[ωB97M-V//ωB97X-D3(BJ)] gas-phase reaction HN(CH3)2 + Si(OCH3)(OSiH3)3 → CH3OH + Si(OSiH3)3(N(CH3)2), second reactant: a molecular model of a methoxy group; surface modeled: silica: Eckart tunnelling correction κ for the highest-energy TS at 100 °C = 1, Eckart tunnelling correction κ for the highest-energy TS at 200 °C = 1, Eckart tunnelling correction κ for the highest-energy TS at 300 °C = 1, Eckart tunnelling correction κ for the highest-energy TS at 400 °C = 1
[ωB97M-V//ωB97X-D3(BJ)] gas-phase reaction of IrCl(CO)₂ with SiH₂Cl₂ giving the oxidative-addition product Ir(SiH₂Cl)Cl₂(CO)₂: Eckart tunnelling correction κ for the highest-energy TS at 100 °C = 1, Eckart tunnelling correction κ for the highest-energy TS at 200 °C = 1, Eckart tunnelling correction κ for the highest-energy TS at 300 °C = 1, Eckart tunnelling correction κ for the highest-energy TS at 400 °C = 1
[ωB97M-V//ωB97X-D3(BJ)] gas-phase reaction of RhH(CO)₃ with SiH₂Cl₂ giving the oxidative-addition product RhH(SiH₂Cl)Cl(CO)₃: Eckart tunnelling correction κ for the highest-energy TS at 100 °C = 1, Eckart tunnelling correction κ for the highest-energy TS at 200 °C = 1, Eckart tunnelling correction κ for the highest-energy TS at 300 °C = 1, Eckart tunnelling correction κ for the highest-energy TS at 400 °C = 1
[ωB97M-V//ωB97X-D3(BJ)] homogeneous gas-phase protolytic reaction between Pt(CH₂CHCH₂)₂ and N₂H₄ producing Pt(CH₂CHCH₂)(NH₂NH) and CH₃CHCH₂: Eckart tunnelling correction κ for the highest-energy TS at 100 °C = 2.3, Eckart tunnelling correction κ for the highest-energy TS at 200 °C = 1.7, Eckart tunnelling correction κ for the highest-energy TS at 300 °C = 1.4, Eckart tunnelling correction κ for the highest-energy TS at 400 °C = 1.3
[ωB97M-V//ωB97X-D3(BJ)] the gas-phase ligand exchange Pt(CH3)2(cod) + SiH2Cl2 → Pt(CH3)(cod)Cl + SiH2ClCH3, cod: 1,5-cyclooctadiene: Eckart tunnelling correction κ for the highest-energy TS at 100 °C = 1, Eckart tunnelling correction κ for the highest-energy TS at 200 °C = 1, Eckart tunnelling correction κ for the highest-energy TS at 300 °C = 1, Eckart tunnelling correction κ for the highest-energy TS at 400 °C = 1
[ωB97M-V//ωB97X-D3(BJ)] the gas-phase reaction MoOCl4 + B(OH)(OSiH3)2 → MoO(OB(OSiH3)2)Cl3 + HCl, second reactant: a molecular model of boron's hydroxyl; surface modeled: silica: Eckart tunnelling correction κ for the highest-energy TS at 100 °C = 1.6, Eckart tunnelling correction κ for the highest-energy TS at 200 °C = 1.3, Eckart tunnelling correction κ for the highest-energy TS at 300 °C = 1.2, Eckart tunnelling correction κ for the highest-energy TS at 400 °C = 1.2
[ωB97M-V//ωB97X-D3(BJ)] homogeneous gas-phase protolytic reaction between SiCl(CH₃)₃ and HCl producing SiCl₂(CH₃)₂ and CH₄: Eckart tunnelling correction κ for the highest-energy TS at 100 °C = 1.1, Eckart tunnelling correction κ for the highest-energy TS at 200 °C = 1.1, Eckart tunnelling correction κ for the highest-energy TS at 300 °C = 1, Eckart tunnelling correction κ for the highest-energy TS at 400 °C = 1
[ωB97M-V//ωB97X-D3(BJ)] abstraction reaction PtCl₂(CO)₂ + SiH₃ → PtCl(CO)₂ + SiH₃Cl in the gas phase: Eckart tunnelling correction κ for the highest-energy TS at 100 °C = 1, Eckart tunnelling correction κ for the highest-energy TS at 200 °C = 1, Eckart tunnelling correction κ for the highest-energy TS at 300 °C = 1, Eckart tunnelling correction κ for the highest-energy TS at 400 °C = 1